DFT results

Crystal & Space group & Method & Result \\
\hline
As1 Bi1 Ca4 O1 & I4mm & HSE06 & high-frequency dielectric constant 7.47; n 2.73; birefringence 0.081; sub-gap reflectivity R 0.216; electronic polarisability 28.4 Å³ per formula unit \\
Sr4Mn3O8Cl2 & I4/mmm & r²SCAN+U+rVV10 & E above hull 0.0 meV per atom; theoretical density 5.01 g/cm^3 \\